Simulation summary

ωB97M-V//ωB97X-D3(BJ) run on gaseous ScCl3(NCMe), name: (acetonitrile)trichloroscandium finished: C(2p) character of the attached electron's orbital at the anion's equilibrium geometry = 36 %, N(2p) character of the attached electron's orbital at the anion's equilibrium geometry = 31 %, C(2s) character of the attached electron's orbital at the anion's equilibrium geometry = 10 %, Sc(3d) character of the attached electron's orbital at the anion's equilibrium geometry = 9 %, fraction of the relaxed anion's excess-electron orbital outside the occupied free-atom shells = 8 %, rms radius of the added electron's orbital at the anion equilibrium geometry = 1.9 Å
ωB97M-V//ωB97X-D3(BJ) run on gaseous Pd(allyl)(OH), name: (allyl)(hydroxo)palladium finished: C(2p) character of the attached electron's orbital at the anion's equilibrium geometry = 50 %, Pd(4d) character of the attached electron's orbital at the anion's equilibrium geometry = 37 %, O(2p) character of the attached electron's orbital at the anion's equilibrium geometry = 8 %, rms radius of the added electron's orbital at the anion equilibrium geometry = 2.0 Å